Crystal; Space group; Functional; Result
PtTa3; Pm-3n, cubic; r2SCAN; "density 17.80 g/cm³; cohesive energy 7.85 eV/atom; states at Fermi level 1.23 per eV per atom"
Pt3Pd5As2Te14; P-3m1, trigonal; r2SCAN; "density 8.62 g/cm³; energy above competing phases 57 meV/atom; cohesive energy 3.46 eV/atom; states at Fermi level 0.36 per eV per atom"
AlZnPSe; R3m, rhombohedral; r2SCAN+rVV10; "density 3.94 g/cm³; energy above competing phases 16 meV/atom; cohesive energy 3.68 eV/atom"
SnHfRh2; P63/mmc, hexagonal; r2SCAN; "density 11.79 g/cm³; energy above competing phases 108 meV/atom; cohesive energy 5.86 eV/atom; states at Fermi level 0.56 per eV per atom"